Simulation summary

| formula | case | method | remark | log10 of the uptake rate on oxidised TiN over that on SiO2 (150 °C) | log10 of the uptake rate on oxidised TiN over that on SiO2 (250 °C) | log10 of the uptake rate on oxidised TiN over that on SiO2 (350 °C) |
|---|---|---|---|---|---|---|
| TiN(111) bearing a full monolayer of O on the next N sites, one third of them capped with H, vs. amorphous SiO2 at 4.1 OH/nm² | initial uptake of trichloro(cyclopentadienyl)hafnium with no inhibitor, p_precursor = 10 Pa | transition-state theory on r2SCAN+rVV10 (no better than guessing on published processes) | this method missed its lab check on sticking probabilities; first steps on ideal surfaces, not a film's selectivity; one patch of a glass that a learned potential made; the slab has a lower form; this approach missed its lab check on selectivity; uptake on SiO2 may be too low; uptake on oxidised TiN may be too low | -3.4 | -2.7 | -2.2 |